Computed values

crystal & space group & theory & V/N [Å³ per atom] \\
\hline
Al2Hg2MgSr & C2/m & DFT-PBEsol & 22.8 \\